freestanding (011)-oriented Hf0.5Zr0.5O2 thin film 8 cation layers thick, cut from the ferroelectric orthorhombic Pca2_1 phase, P_s along c, interleaved Hf and Zr atomic layers, double-sided HCl adsorption, 3 per side per 37 Å² cell | PBEsol on r2SCAN+rVV10 geometries (remark: not checked against measurements; it may have no barrier to the lower form; some molecules are loosely bound and turn easily; sensitive to the arrangement of H; only metastable) | vacuum-level shift on going from the negatively to the positively polarised face -0.52 eV
freestanding (001)-oriented ZrO2 thin film 7 cation layers thick, cut from the ferroelectric orthorhombic Pca2_1 phase, polar axis ∥ c, adsorbate-free, P+ and P− faces refer to the as-cut slab | r2SCAN on r2SCAN+rVV10 geometries (remark: not checked against measurements; the film left that phase as it relaxed, and what it became depends on the search) | vacuum-level shift on going from the negatively to the positively polarised face 0.02 eV